Calculated properties

HSE06 at r2SCAN's lattice gives In_{Ga}-Si_{Ga} in monoclinic Ga2O3 (C1-symmetry pair on gallium sites with coordination numbers 6 and 4, Q = +1 e) a ⟨d(Si–O)⟩ over 4 O neighbors of the defect Si of 1.645 Å. HSE06 at r2SCAN's lattice predicts that Si on La's site next to a vacancy of O in hexagonal La2O3 in P-3m1 (charge +2, at a 6-fold site of O, C1 but nearly Cs symmetry) has a ⟨d(Si–O)⟩ over 4 O neighbors of the defect Si of 1.655 Å. PBEsol at r2SCAN's lattice predicts that Ag_{Zn}-Si_{Zn} in wurtzite OZn in P63mc, no. 186 (C1-symmetric defect with net charge +1) has a ⟨d(Si–O)⟩ over 4 O neighbors of the defect Si of 1.669 Å. RPBE at r2SCAN's lattice predicts that Si_{Zr}-Si_{Zr} in baddeleyite (O2Zr) (C1-symmetric defect with net charge +1) has an average distance of 4 O neighbors from the defect's Si having the shorter nearest-O distance, 72-site supercell with one k-point of 1.663 Å and an average distance of 3 O neighbors from the defect's Si having the longer nearest-O distance, 72-site supercell with one k-point of 1.801 Å.